Simulation summary

Compound; Symmetry; Case; Theory; Average displacement of first-nearest-neighbor atoms away from the defect site [Å]; Maximum host-atom displacement [Å]
Al3PAs2; I-4m2; neutral Al vacancy (next to 4 As), 30-atom cell; DFT-r2SCAN; -0.069; 0.071
alpha-Li2O; -; neutral missing oxygen atom, supercell size: 24 atoms; DFT-PBEsol; 0.067; 0.067
Ge5Si3C4; Pm; neutral missing carbon atom (site 4 of 4), supercell size: 24 atoms; DFT-PBE; -0.195; 0.967
YNbO4; P2/c; neutral missing niobium atom, supercell size: 24 atoms; DFT-PBEsol; 0.240; 0.658
c-BAs; -; neutral missing arsenic atom, supercell size: 32 atoms; DFT-PBEsol; 0.105; 0.105
Hf3Zr2S10; P-3m1; neutral Hf vacancy (site 2 of 2), 45-atom cell; PBE+D3(BJ); -0.255; 0.948
Hf2ZrMoPb2; C2/m; neutral Zr-on-Pb antisite, 36-atom cell; DFT-PBEsol; 0.005; 0.239
Ti2HfCN2; P-3m1; neutral missing carbon atom, supercell size: 24 atoms; DFT (LDA); 0.094; 0.094
A-La2O3; -; neutral missing lanthanum atom, biaxially strained by +1.5% in the (0001) plane, cell of 30 atoms; DFT-PBEsol; 0.328; 0.867
PtSeTe; P3m1; neutral Te-on-Se antisite, 27-atom cell; r²SCAN+D3(BJ); 0.018; 0.031
InYAl2N4; P3m1; neutral In vacancy, 32-atom cell; DFT-PBE; 0.122; 0.174
L-SbOF; Pnma; neutral missing oxygen atom, supercell size: 24 atoms; PBE+D3(BJ); -0.077; 0.368